Task: estimate the DFT-r2SCAN result for KNb₂O₅ (P2₁/m).
Answer: magnetic moment per atom 0.00 μB/atom